CoSi₂ (cobalt disilicide) in Fm-3m, no. 225, randomly distributed C interstitials, 12.1 per 100 lattice sites, initial site selected by a machine-learning potential
functional: LDA on PBEsol geometries
remark: the interstitials may not be on their most stable site; the lattice partly rebuilt itself on relaxing; a cell changed shape, which a film might not allow; not fully relaxed
energy difference per interstitial atom for the alternative start near sites of Co, those atoms displaced between the sites: 0.11 eV
change in energy per interstitial if begun instead on the site that a DFT search chose: -0.21 eV